Calculated properties

Al1 N1, Y_Al-C_N pair, charge 0, spin 1/2, about C3v symmetry, nucleus: Al with 4 N at 1.89 to 1.95 Å, 7.15 Å from the atom with the most spin; hybrid DFT (HSE06) (remark: the isotropic part lacks core polarization); isotropic ²⁷Al hyperfine coupling a: 0.99 MHz; axial ²⁷Al hyperfine coupling b (A∥ = a + 2b): 0.26 MHz
sapphire (Al2O3), Y_Al-Ca_Al pair, charge 0, spin 1/2, about C1 symmetry, nucleus: Al with 6 O at 1.85 to 1.98 Å, 1.87 Å from the atom with the most spin; r²SCAN on HSE06 geometries (remark: the isotropic part lacks core polarization); isotropic ²⁷Al hyperfine coupling a: -14.7 MHz; axial ²⁷Al hyperfine coupling b (A∥ = a + 2b): 0.65 MHz
zircon (ZrSiO4), Y_Zr-Al_Si pair, charge -1, spin 1/2, about Cs symmetry, nucleus: Al with 4 O at 1.70 to 1.80 Å, part of the defect, 1.8 Å from the atom with the most spin; PBEsol on HSE06 geometries (remark: the isotropic part lacks core polarization); isotropic ²⁷Al hyperfine coupling a: -20.3 MHz; axial ²⁷Al hyperfine coupling b (A∥ = a + 2b): 0.90 MHz
ferroelectric orthorhombic HfO2, F_O-Al_Hf pair, charge +1, spin 1/2, on the O site with 3 Hf at a mean 2.10 Å, about C1 symmetry, nucleus: Al with 5 O at 1.88 to 1.98 Å, part of the defect, 1.89 Å from the atom with the most spin; DD-PBE0 on HSE06 geometries (remark: a lower, rearranged state exists; the electron may be partly the host's own; the isotropic part lacks core polarization); isotropic ²⁷Al hyperfine coupling a: -33.2 MHz; axial ²⁷Al hyperfine coupling b (A∥ = a + 2b): 0.74 MHz